DFT results

crystal	space group	functional	formation energy [eV/atom]
orthorhombic HoAu<sub>3</sub>	No. 59	PET-OMat (a learned potential that was trained on PBE), at its own relaxed structure and not DFT's	-0.74
tetragonal CsAuI<sub>3</sub> perovskite	No. 139	DFT-PBE	-0.73